Computed values

## In$_{4}$GaAs$_{5}$ [R3m]
DFT-r2SCAN results
a-axis lattice constant: 4.260 Å
c-axis lattice parameter: 52.24 Å
calculated density: 5.483 g/cc
⟨d$_{NN}$⟩: 2.585 Å

## BaGd$_{2}$O$_{3}$ [P$\bar{3}$m1]
MACE-MPA-0 (machine-learned potential) results
remark: not the ground state
compression modulus: 86 GPa

## Mg₈SSeTe₆ [Pm, monoclinic], -1% uniaxial strain along [010]
PET-MAD-S 1.6+D3(BJ) (machine-learned potential) results
mean atomic volume: 30.5 Å³ per atom

## ZrMn2 [I4/mmm]
DFT-PBEsol results
lowest optical-branch frequency at the BZ center (negative for an imaginary mode): 144.5 cm-1

## RbTlI$_{2}$O$_{6}$ [Pm]
r2SCAN+rVV10 results
formation enthalpy: -0.92 eV/atom

## Ti$_{3}$SiC [Pm$\bar{3}$m]
DFT-r2SCAN results
mean atomic volume: 13.9 Å³ per atom

## BaCaPdGa [R3m]
DFT-PBEsol results
compression modulus: 22 GPa

## In$_{3}$AlSb$_{3}$As [Cm]
SCAN results
remark: doubtful: it includes the strain energy of another functional's geometry
formation enthalpy: -0.23 eV/atom

## monogermane (GeH$_{4}$) [I$\bar{4}$3m]
DD-RSH-CAM results
calculated E$_{g}$^dir: 10.15 eV

## Ti$_{2}$Ir$_{2}$BiSb [P$\bar{4}$m2]
DFT (LDA) results
formation enthalpy: -0.63 eV/atom

## LaScPt$_{2}$Zn [I$\bar{4}$m2]
rMS-RPBEl results
D(E) averaged from about 0.2 eV below to about 0.2 eV above E$_{F}$: 0.687 states/eV per atom

## Sc$_{2}$InN$_{3}$ [P$\bar{3}$m1]
DFT-r2SCAN results
lowest optical-branch frequency at the BZ center (negative for an imaginary mode): 124.3 cm-1
lattice thermal conductivity (κ$_{xx}$ + κ$_{yy}$ + κ$_{zz}$)/3 at 300 K: 13.84 W m⁻¹ K⁻¹
lattice thermal conductivity κ$_{⊥}$ (normal to c) at 300 K: 15.27 W m⁻¹ K⁻¹
lattice thermal conductivity in the c direction at 300 K: 10.99 W m⁻¹ K⁻¹
direction-averaged lattice contribution to the thermal conductivity at 300 K with every element isotopically pure: 13.86 W m⁻¹ K⁻¹

## Pd$_{2}$PtAg [P4/mmm]
EAM (force field) results
elastic stiffness coefficient c$_{44}$: 63.30 GPa
Hill-averaged Poisson ratio: 0.360
aggregate compressional wave velocity V$_{P}$: 4.051 km/s
speed of sound (shear waves, polycrystal): 1.893 km/s
Θ$_{D}$ (elastic): 256.1 K

## Hg$_{2}$SnGeAs$_{4}$ [I$\bar{4}$]
DFT-r2SCAN results
mean atomic volume: 26.9 Å³ per atom

## Hf$_{2}$ZrS$_{6}$ [Cm]
DFT-r2SCAN results
total (electronic + ionic) dielectric constant: 31.9

## Ca$_{3}$Hf$_{2}$O$_{7}$ [I4/mmm]
revPBE0 results
remark: without LO-TO splitting
top zone-centre optical mode: 785 cm-1